DFT results

amorphous Ga-Zn-O with Ga:Zn = 2:1, O atom (bonded to 2 Ga and 2 Zn; 3.24 Å from the defect) at interstitial H (charge -1; as a hydroxyl; nearest metals Ga at 2.4 Å, Zn at 2.5 Å, Zn at 2.7 Å, Ga at 3.2 Å and Ga at 3.2 Å) / HSE06 on r2SCAN geometries (remark: such values missed their lab check; a learned potential made the glass; metals trap two of the electrons) / electric quadrupole coupling constant C_Q of the O-17 nucleus: 2.13 MHz